| Crystal | Space group | Method | Net magnetic moment [μB per atom] |
|---|---|---|---|
| Mo2O3 | P6322 | r²SCAN+U | 0.00 |